Computed values

fluorite-type PtSn₂, substitutional nickel impurity at the platinum site, 1 in 8; SevenNet-l3i5 (machine-learned potential); substitution energy: 0.83 eV
Ta₂NbWRu₂ (space group Cmmm, #65); r²SCAN; lattice constant a: 4.467 Å; lattice constant b: 13.56 Å; lattice constant c: 3.185 Å
Cs₂MoOF₅ (100) surface (space group I4mm, #107), 6.4 Å film; HSE06; largest spin moment on one atom: 0.533 μB
Ca₂PbI₆ (space group P-31m, #162), ultrathin sheet, 1 layer; rVV10; ionization potential: 6.58 eV
TaNb4 (space group I4/m), Sc substituting for Ta, 1 in 5; SG4; density of states within about 0.4 eV of the Fermi level: 1.409 states/eV per atom
ordered InSe₀.₇₅S₀.₂₅, substitutional gallium impurity at the indium site (site 1 of 4) in a sheet, 6.25% Ga; PBEsol (remark: doubtful); ionization potential: 6.09 eV
Bi6Te7S (space group Cm); r2SCAN+D3(BJ); mean distance from Te to its 3 nearest neighbours: 3.117 Å; mean distance from S to its 3 nearest neighbours: 2.755 Å
NpSi₂ (space group C2/c, #15), substitutional niobium impurity at the neptunium site, 1 in 8; LDA; density of states within about 0.4 eV of the Fermi level: 1.697 states/eV per atom; spin polarisation near the Fermi level: 9.49 %; net spin moment of the cell: 3.769 μB; largest spin moment on one atom: 3.241 μB